Simulation summary

The band of the C-H stretch of CH bonded to two C and Ir (the lower in wavenumber of 2 such; one mode per cell) at the reacting site before the step C5H5* + H* → CpH (earlier: CpH dissociates at a bond to H) on bare Ir(111) surface (simulation cell of 1.0 nm²) was studied in DFT (PBEsol) (remark: not checked against measurements), where its surface-normal component of the infrared intensity per cell equals 0.3 km/mol.
Within DFT (PBEsol), the band of the antisymmetric Si-N stretch of NH bonded to two Si (one mode per cell) at the reacting site after the step N-H* + SiHCl3 → N-SiHCl2* + HCl on NH₂/NH-terminated β-Si₃N₄(0001) (6.0 NH₂ nm⁻², 6.0 NH nm⁻²) (simulation cell of 1.5 nm²) (remark: not checked against measurements; the product may have lower forms; rough, from few k-points) is found to have a total in-plane IR intensity per cell (both components added) of 120 km/mol.
The band of the C-C stretch of CH bonded to two C (mixed with the Si-C stretch of C bonded to two C and Si; bend of CH bonded to two C; the 4th highest in wavenumber of 4 such; one mode per cell) at the reacting site after the step Si-H* + SiPh(OMe)3 → Si-SiPh(OMe)2* + MeOH on Si(100)-(2×1), with one H on each dimer atom (1.2 nm² cell) was studied in rev-vdW-DF2 (remark: not checked against measurements; the product may have lower forms), where its surface-normal component of the infrared intensity per cell equals 6.0 km/mol.
Within DFT (PBEsol), the band of the O-H stretch of hydrogen-bonded OH bonded to Al, Ga and In (one mode per cell) at the reacting site after the step O-H* + O-AlMe2* → (O)2AlMe* + CH4 (earlier: AlMe3 monomer binds at O-H and loses Me as CH4) on amorphous InGaZnO₄ with 6.9 OH/nm² (simulation cell of 1.2 nm²) (remark: not checked against measurements; one small patch, and a learned potential made the glass; another conformer than in r2SCAN+rVV10; the product may have lower forms; rough, from few k-points) is found to have a total in-plane IR intensity per cell (both components added) of 3100 km/mol.
The band of the symmetric Hf-N stretch of NH2 bonded to Hf (one mode per cell) at the reacting site after the step N-H* + N-Hf(NH2)3* → (N)2Hf(NH2)2* + NH3 (earlier: HfCl4 binds at N-H and loses Cl as HCl, then NH3 replaces the grafted group's Cl with NH2, releasing HCl (three times)) on AlN(10-10), with one NH2 on each top Al and one H on each top N (0.9 nm² cell) was studied in DFT (PBEsol) (remark: not checked against measurements; the product may have lower forms; less sure, as it couples to atoms that were held; rough, from few k-points), where its total in-plane IR intensity per cell (both components added) equals 250 km/mol.
The band of the C-C stretch of CH3 bonded to C (mixed with the N-C stretch of CH3 bonded to N; N-C stretch of CH2 bonded to C and N; the higher in wavenumber of 2 such; one mode per cell) at the reacting site after the step O-H* + (O)2Hf(NEtMe)2* → (O)3Hf(NEtMe)* + HNEtMe (earlier: Hf(NEtMe)4 binds at O-H and loses NEtMe as HNEtMe, then the grafted group loses NEtMe as HNEtMe to another O-H) on amorphous SiO₂ with 4.1 OH/nm² (simulation cell of 1.5 nm²) was studied in rev-vdW-DF2 (remark: not checked against measurements; one small patch, and a learned potential made the glass; the product may have lower forms), where its surface-normal component of the infrared intensity per cell equals 54 km/mol.
The band of the antisymmetric C-H stretch of CH3 bonded to Si (6 modes per cell) at the reacting site after the step O-H* + SiMe3(NMe2) → O-SiMe3* + HNMe2 on hydroxylated h-La₂O₃(0001) slab carrying 10.0 OH groups per nm² (simulation cell of 1.2 nm²) was studied in r2SCAN+rVV10 (remark: not checked against measurements; one of several forms of this termination; the product may have lower forms), where its surface-normal component of the infrared intensity per cell equals 33 km/mol.
The band of the O-H stretch of OH bonded to three Al (one mode per cell) at the reacting site after the step O-H* + HfCl4 → O-HfCl3* + HCl on hydroxylated α-Al₂O₃(11̄02) surface with 4.1 terminal and 4.1 bridging OH groups per nm² (simulation cell of 1.2 nm²) was studied in rev-vdW-DF2 (remark: not checked against measurements; the product may have lower forms), where its surface-normal component of the infrared intensity per cell equals 10 km/mol.